r2SCAN+rVV10 gives RbAuI6 [P-1] a nearest-neighbour Au–I distance of 2.65 Å, a nearest-neighbour spacing d(I–I) of 2.81 Å and a nearest-neighbour Rb–I distance of 3.67 Å.